First-principles data

TiVMoRu (F-43m) by SG4 -> lowest zone-centre optic mode frequency (negative when imaginary) 209.8 cm-1
epsilon-TaN (P-62m), -0.8% (0001) biaxial strain by GGA-PBEsol -> lowest zone-centre optic mode frequency (negative when imaginary) 149.4 cm-1
Li<sub>2</sub>Tl<sub>2</sub>STe<sub>3</sub> (C2) by HSE -> lowest zone-centre optic mode frequency (negative when imaginary) 42.40 cm-1
Ga<sub>4</sub>B<sub>2</sub>PSb<sub>5</sub> (P3m1) by r²SCAN -> lowest zone-centre optic mode frequency (negative when imaginary) 35.65 cm-1
LiAgGa<sub>2</sub>Te<sub>4</sub> (I-4), +3.6% strain along [110], no Poisson relaxation by GGA-PBEsol -> lowest zone-centre optic mode frequency (negative when imaginary) 37.30 cm-1
monoclinic V<sub>6</sub>C<sub>5</sub> (C2/m) by r²SCAN -> lowest zone-centre optic mode frequency (negative when imaginary) 231.6 cm-1
beta-SrBr<sub>2</sub> (Fm-3m) by rVV10 -> lowest zone-centre optic mode frequency (negative when imaginary) 108.9 cm-1
VW<sub>2</sub> (I4/mmm) by PET-OMat-S (machine-learned potential) -> lowest zone-centre optic mode frequency (negative when imaginary) 160.3 cm-1
Cd<sub>4</sub>Hg<sub>2</sub>Se<sub>2</sub>TeS<sub>3</sub> (C2) by r²SCAN -> lowest zone-centre optic mode frequency (negative when imaginary) 14.68 cm-1
LaNiAs (P6<sub>3</sub>/mmc) by GGA-PBEsol -> lowest zone-centre optic mode frequency (negative when imaginary) 65.29 cm-1
BaRh<sub>2</sub>Sn (R-3m), +1.5% strain along [0001], no Poisson relaxation by PET-OMAD-S (machine-learned potential) -> lowest zone-centre optic mode frequency (negative when imaginary) 61.98 cm-1
Al6PAs5 (P-4m2), at 3 GPa by GGA-PBEsol -> lowest zone-centre optic mode frequency (negative when imaginary) 63.32 cm-1, average lattice thermal conductivity at 300 K 41.53 W/(m·K), κ<sub>lat</sub> ⊥ c at 300 K 45.51 W/(m·K), κ<sub>L</sub> along the c axis at 300 K 33.58 W/(m·K), κ<sub>l</sub>,avg (300 K, no isotope scattering) 41.53 W/(m·K)
V<sub>6</sub>AlGe (Pm-3) by r²SCAN -> lowest zone-centre optic mode frequency (negative when imaginary) 139.0 cm-1
LaAuSe<sub>2</sub> (C2/m), (001) biaxial strain, ε<sub>∥</sub> = -3%, ε<sub>⊥</sub> = 0 by r²SCAN -> lowest zone-centre optic mode frequency (negative when imaginary) 32.58 cm-1, mean electronic dielectric constant ε<sub>∞</sub> 7.409, long-wavelength refractive index n<sub>∞</sub> averaged over polarisation directions 2.722
Cd<sub>5</sub>PbSSe<sub>5</sub> (R3) by PET-MAD-S 1.6 (machine-learned potential) -> lowest zone-centre optic mode frequency (negative when imaginary) 28.49 cm-1
Ag2MnPbTe4 (I-42m), on the lattice of Ag2HgPbTe4 by SevenNet-l3i5 (machine-learned potential) -> lowest zone-centre optic mode frequency (negative when imaginary) 31.48 cm-1
stannite Ag<sub>2</sub>CdSnSe<sub>4</sub>, +3% (110) biaxial strain by PET-OMat-S (machine-learned potential) -> lowest zone-centre optic mode frequency (negative when imaginary) 31.88 cm-1
Ba<sub>2</sub>Co<sub>2</sub>OSe<sub>2</sub>F<sub>2</sub> (I4/mmm) by HSE -> lowest zone-centre optic mode frequency (negative when imaginary) 65.38 cm-1
Mn<sub>5</sub>SSe<sub>3</sub>Te (R3m) by SevenNet-l3i5 (machine-learned potential) (remark: not the ground state) -> lowest zone-centre optic mode frequency (negative when imaginary) 22.34 cm-1
MgFeNi2C (P4/mmm), -1.5% uniaxial strain along [100], other dimensions held by GGA-PBEsol -> lowest zone-centre optic mode frequency (negative when imaginary) 107.0 cm-1
CsCu<sub>4</sub>P<sub>3</sub> (R-3m) by MACE-MPA-0 (machine-learned potential) -> lowest zone-centre optic mode frequency (negative when imaginary) 44.98 cm-1
ordered Pt<sub>2</sub>Ge<sub>0.5</sub>Si<sub>0.5</sub> (P4/mmm) by HISS -> lowest zone-centre optic mode frequency (negative when imaginary) 74.05 cm-1
Sr<sub>3</sub>SSe<sub>2</sub> (P-3m1), 1 GPa by r²SCAN -> lowest zone-centre optic mode frequency (negative when imaginary) 82.85 cm-1, mean electronic dielectric constant ε<sub>∞</sub> 4.598, long-wavelength refractive index n<sub>∞</sub> averaged over polarisation directions 2.144, double refraction (n<sub>e</sub> − n<sub>o</sub>) -0.003
InGaSe<sub>2</sub>I<sub>2</sub> (Cm), +0.75% (010) biaxial strain by r2SCAN+D3(BJ) -> lowest zone-centre optic mode frequency (negative when imaginary) 26.83 cm-1